When PuRh2 in Fd-3m is calculated with HSEsol, the electronic density of states near the Fermi level (within about 0.2 eV) is 1.048 states/eV per atom, the spin polarization near E_F is 69.87 % and the largest atomic spin magnetic moment is 4.904 Bohr magnetons.